{"compound": "Ru(0001) with 0.25 ML of O in hcp hollows, (2×2)", "system": "gain peak (mostly the C-H stretch of CH3 bonded to N; the highest in wavenumber of 3 such) in the infrared difference spectrum (after less before, reacting groups only, field normal to the surface, 20 cm-1 line width) of the step Hf(NMe2)4 → Hf(NMe2)3* + NMe2*, computational cell 1.0 nm² in area", "method": "r²SCAN+rVV10", "remark": "not checked against measurements; the product may have lower forms", "IR intensity gained per cell (single-line equivalent at equal height) [km/mol]": 85}
{"compound": "amorphous In-Ga-Zn oxide (In:Ga:Zn = 1:3:2)", "system": "In atom (bonded to 5 O; to 6 O without the defect; 2.44 Å from the defect) at an O vacancy with one H 2.1 Å away (charge -1; as H on metal; the missing O was bonded to 1 In, 1 Ga and 1 Zn; the metals nearest to the vacant site are Zn at 1.5 Å, Ga at 1.6 Å, In at 2.4 Å, Ga at 3.1 Å and Zn at 3.3 Å)", "method": "LAK on r²SCAN geometries", "remark": "such values missed their lab check, which had only other elements; a learned potential made the glass; the structure isn't a minimum in HSE06; metals trap two of the electrons, and in HSE06 such forms are almost never as stable as charge +1", "¹¹⁵In quadrupole coupling C_Q (eQV_zz/h) [MHz]": -202}
{"compound": "α-quartz SiO2", "space_group": "P3_221", "system": "(Cu_{i}–C_{O}) defect complex, charge +2, spin 1/2, about C1 symmetry, nucleus: Si with 3 O at 1.57 to 1.68 Å and 1 C at 1.84 Å, 1.84 Å from the atom with the most spin", "method": "HSE06 hybrid DFT", "remark": "may be spin-contaminated; the isotropic part lacks core polarization", "Si-29 contact hyperfine constant [MHz]": 28.7, "anisotropic HF interaction constant b for ²⁹Si (defined by A∥ = a + 2b) [MHz]": -2.20}
{"compound": "amorphous HfO2 with 6.7 F atoms/nm²", "system": "O atom (bonded to H and O, and to Hf of the surface; donating an H bond to F; one of 2 alike) of intact adsorbed H2O2, surface coverage 0.84 nm⁻²", "method": "r²SCAN+rVV10", "remark": "one small patch, and a learned potential made the glass; the surface is metastable, as it has a lower form; a bond of the surface opens", "d(O–H) [angstrom]": 1.00, "oxygen–oxygen bond length [angstrom]": 1.45, "r(O_ads–Hf_surf) [angstrom]": 2.45, "H···F distance of the donated hydrogen bond [angstrom]": 1.64, "height above the topmost non-hydrogen atom of the adsorbate-free surface [angstrom]": -1.3}
{"compound": "amorphous oxide of In and Zn in the atomic ratio 1:2", "system": "O atom (neighbours Zn at 1.92 Å (which has 3 O), Zn at 1.96 Å (4 O), Zn at 2.03 Å (4 O), Zn at 2.06 Å (5 O); 2.75 Å from the defect) at an O vacancy (charge +2; the missing O was bonded to 1 In and 3 Zn; nearest metals In at 2.3 Å, Zn at 2.4 Å, Zn at 2.5 Å, Zn at 2.7 Å and Zn at 3.3 Å)", "method": "r²SCAN with half a core hole", "remark": "such values missed their lab check; a learned potential made the glass", "O K-edge absorption onset shift relative to the same atom without the defect [eV]": -0.16, "shift of the intensity-weighted mean energy of the O K-edge absorption vs. the same atom with the defect absent [eV]": -0.13}
{"compound": "rutile TiO2", "space_group": "P4_2/mnm", "system": "Mn_{Ti}, charge -1, spin 2, about D2h symmetry, nucleus: Ti with 6 O at 1.89 to 2.00 Å, 2.9 Å from the atom with the most spin, mean of 2 alike", "method": "HSE06 hybrid DFT", "remark": "hardly checked against measurements for such a metal", "A_iso(⁴⁷Ti) [MHz]": -0.97, "⁴⁷Ti anisotropic hyperfine coupling b (A∥ = a + 2b) [MHz]": -0.18}
{"compound": "wurtzite ZnO", "system": "N_{O}, defect conc. 1E20/cm³, zero charge, 1 unpaired e⁻, directional avg.", "method": "r²SCAN + T-matrix and Boltzmann transport", "remark": "this method missed its lab check; leaves out scattering by the defect's spin or reorientation; the change in the bonds probably reaches beyond the atoms calculated", "reduction in lattice thermal conductivity at 300 K [%]": 13, "extra thermal resistivity at T = 300 K [m K/kW]": 3.1}
{"compound": "TaB2", "space_group": "P6/mmm", "system": "vacancy-assisted Ni migration, occupying the Ta lattice site, associated with a missing Ta atom", "method": "r2SCAN meta-GGA", "remark": "not checked against measurements; the ideal crystal is unstable in this method", "binding energy of the solute–vacancy pair (positive values mean binding) [eV]": 0.00}
{"compound": "Tb-doped tetragonal (P42/nmc) HfO2 with Tb on 6.25% of cation sites and compensating vacancies on 1.56% of O sites", "system": "σ = 0, single SQS configuration, Hf30Tb2O63", "method": "DFT (PBEsol)", "remark": "not checked against measurements", "mean high-frequency relative permittivity": 5.14}
{"compound": "single Ge adatom on a MoSe2 monolayer", "method": "DFT (PBEsol)", "remark": "not checked against measurements; functionals disagree on its spin", "energy of adsorption from the free atom (negative for stable adsorption) [eV]": -1.329}
{"compound": "baddeleyite (ZrO2)", "system": "(Ga_{Zr}–C_{O}) defect complex, charge +2, spin 1/2, on the O site with 3 Zr at a mean 2.09 Å, about C1 symmetry, nucleus: Ga with 1 C at 1.90 Å and 4 O at 1.93 to 2.04 Å, part of the defect, 1.9 Å from the atom with the most spin", "method": "PBEsol on HSE06 geometries", "remark": "the isotropic part lacks core polarization", "A_iso(⁶⁹Ga) [MHz]": 341, "anisotropic part (A∥ − a_iso)/2 of the ⁶⁹Ga hyperfine interaction [MHz]": 13.1}
{"compound": "C on Si's site near the interface of nitrided SiO2 on the polar faces of 4H-SiC", "system": "0.7 Å into 4H-SiC from interface 1, Si face (0001) of 4H-SiC against nitrided SiO2", "method": "HISS", "remark": "one site in one model; a metastable level in HSE06; the same calculation in HSE06 missed its lab check", "0/-1 CTL referenced to the 4H-SiC VBM [eV]": 3.52, "-1/-2 CTL referenced to the 4H-SiC VBM [eV]": 3.63}
{"compound": "Si0.5Ge0.5(100)-(2×1), with one Cl on each dimer atom", "system": "one impact of a neutral 35 eV Ar atom, incident along the normal, aimed at a point 0.1 Å from the highest Si atom, on a line that passes 0.64 Å from Cl 1.9 Å above the top and 0.10 Å from Si at the top, slab at 0 K", "method": "r²SCAN molecular dynamics", "remark": "one trajectory, not a mean", "smallest projectile–Cl internuclear distance during the collision [angstrom]": 1.55, "smallest projectile–Ge internuclear distance during the collision [angstrom]": 2.33, "smallest projectile–Si internuclear distance during the collision [angstrom]": 2.82, "maximum recoil energy of any Si target atom [eV]": 3.03, "maximum recoil energy of any Ge target atom [eV]": 4.97, "maximum recoil energy of any Cl target atom [eV]": 21.76}
{"compound": "TaN", "space_group": "P-6m2", "system": "vacancy-assisted Y migration, Ta-substitutional, in a pair with V_Ta, rich limits at Δμ_i = 0 or zero vacancy formation energy, whichever is reached first, without other compounds", "method": "optB86b-vdW on r²SCAN geometries", "remark": "the same calculation in r2SCAN missed its lab check; diffusion in real samples may be far faster", "activation energy of diffusion with equilibrium vacancies, Ta-rich [eV]": 6.63, "activation energy of diffusion with equilibrium vacancies, N-rich [eV]": 3.96}
{"compound": "decomposition of WO2Cl2* to WO2Cl* + Cl* over silicon-terminated tetragonal WSi2(112) with preadsorbed oxygen (12.9 atoms/nm²)", "system": "slab area 1.24 × 10⁻¹⁴ cm² per cell", "method": "harmonic transition-state theory on r²SCAN+rVV10//rev-vdW-DF2", "remark": "the same calculation in rev-vdW-DF2 missed its lab check on clean surfaces' barriers; the surface itself rearranges; the layer rearranges into a higher form than its reference, and a lower one may exist; may include a further rebuilding of the surface", "log10 of the reverse reaction rate per site in s⁻¹ at unit coverages and 300 °C": -11.3}
{"compound": "CH2C(CH)N on Al/Cu-terminated η2-CuAl(001) (axis setting b < c < a)", "method": "optB88-vdW//rev-vdW-DF2", "remark": "the same calculation in rev-vdW-DF2 missed its lab check; the surface itself rearranges", "E_f [CH4(g)/NH3(g)/H2(g) reference] [eV]": 3.27}
{"compound": "gaseous YOF", "system": "name: fluorooxoyttrium", "method": "binary-encounter-Bethe (BEB) theory on Hartree-Fock orbitals with an ωB97M-V threshold", "remark": "not checked against measurements", "Maxwellian electron-impact ionization rate coefficient at T_e = 2 eV [m³/s]": 2.9e-16, "Maxwellian electron-impact ionization rate coefficient at T_e = 3 eV [m³/s]": 2e-15, "Maxwellian electron-impact ionization rate coefficient at T_e = 5 eV [m³/s]": 1.1e-14, "Maxwellian electron-impact ionization rate coefficient at T_e = 10 eV [m³/s]": 5.3e-14}
{"compound": "gas-phase dissociation ZrCp(NMe2) → ZrCp + NMe2", "method": "CCSD(T)//ωB97X-D3(BJ)", "remark": "not checked against measurements; a ground state's spin is unsure", "bond dissociation energy at 0 K [eV]": 4.00}
{"compound": "Zr solute at the CSL-matched Mo(110)‖Ru(0001) interface", "system": "area per solute 1.05 nm², surface cell ratio 15:16, relative rotation 24.7°, residual Ru strain 3% / 0.9%", "method": "DFT (PBEsol)", "remark": "the same calculation in r2SCAN missed its lab check; an idealized interface, with no sites tried inside the Ru", "Rice-Wang change in cleavage work per impurity atom (negative when embrittling), impurity left on the Ru side of the cleaved interface [eV]": -0.35}
{"compound": "TiN(111) terminated by a full NH layer at the next N lattice sites", "system": "reaction N-H* + ZrCp(NMe2)3 → N-Zr(C5H5)(NMe2)2* + HNMe2 (first ligand exchange), slab model with a 0.93 nm² lateral cell", "method": "rev-vdW-DF2//r²SCAN+rVV10", "remark": "r2SCAN+rVV10 missed its lab check on barriers; a lower path may exist; crowded by its periodic images", "energy barrier measured from the adsorbed state [eV]": 1.59, "ΔE_TS with reactants at infinite separation as reference [eV]": 0.78, "barrier for the back reaction of the adsorbed products [eV]": 0.17}
{"compound": "a single Nb adatom at a close-packed step of Rh(100)", "method": "transition-state theory on RPBE with PBEsol's prefactor", "remark": "the same calculation in r2SCAN+rVV10 missed its lab check on barriers; the prefactor is assumed, and may be tenfold off", "frequency per pathway of exchange descent at the step edge at 25 °C [s⁻¹]": 130, "frequency per pathway of exchange descent at the step edge at 100 °C [s⁻¹]": 15000, "frequency per pathway of exchange descent at the step edge at 250 °C [s⁻¹]": 3.3e+06, "frequency per pathway of exchange descent at the step edge at 400 °C [s⁻¹]": 6.7e+07}
{"compound": "5-layer stack of H-MoTe2 in AbA BcB CaC AbA CaC stacking", "system": "stacking order: bottom → top, anions: uppercase", "method": "HSE06 on r²SCAN+rVV10 geometries", "remark": "not checked against measurements", "⟨φ⟩_2 − ⟨φ⟩_1 (layer averages of the electrostatic potential at the atoms, numbered from the lowest layer) [mV]": -43.8, "⟨φ⟩_3 − ⟨φ⟩_2 (layer averages of the electrostatic potential at the atoms, numbered from the lowest layer) [mV]": -53.7, "⟨φ⟩_4 − ⟨φ⟩_3 (layer averages of the electrostatic potential at the atoms, numbered from the lowest layer) [mV]": -51.2, "⟨φ⟩_5 − ⟨φ⟩_4 (layer averages of the electrostatic potential at the atoms, numbered from the lowest layer) [mV]": 41.0}
{"compound": "HfZrO4", "space_group": "Pc", "system": "Ta on Hf's site next to a vacancy of Hf, polar orthorhombic phase, Hf and Zr in alternate (001) planes, charge -1", "method": "r2SCAN meta-GGA", "Bader atomic charge at a single O site (distance to defect centre: 3.1 Å) [e]": -1.25, "Bader atomic charge at a single Zr site (distance to defect centre: 3.2 Å) [e]": 2.67, "Bader atomic charge at a single O site (distance to defect centre: 3.2 Å) [e]": -1.23, "Bader atomic charge at a single O site (distance to defect centre: 3.3 Å) [e]": -1.26, "Bader atomic charge at a single O site (distance to defect centre: 3.4 Å) [e]": -1.31, "Bader atomic charge at a single O site (distance to defect centre: 3.6 Å) [e]": -1.32}
{"compound": "(100) germanium substrate, originally bare with buckled dimers in a p(2×2) pattern, that has taken up 9.4 × 10¹⁴ F atoms cm⁻²", "system": "recoil ejection of GeF from the surface, 5.927 eV outward normal kick, whole GeF moiety, anchored by 2 Ge-Ge and 2 Ge-F back-bonds, Ge 1.73 Å below the highest atom, 1.28 nm² cell, 0 K, 1 trajectory", "method": "r²SCAN molecular dynamics", "Δz(GeF, t = 150.38 fs) [angstrom]": 3.54, "Δz(GeF, t = 179.8 fs) [angstrom]": 4.03, "Δz(GeF, t = 212.49 fs) [angstrom]": 4.53}